First-principles data

[HSEsol] NaBa4Sb3O (I4/mcm): calculated smallest direct gap = 1.472 eV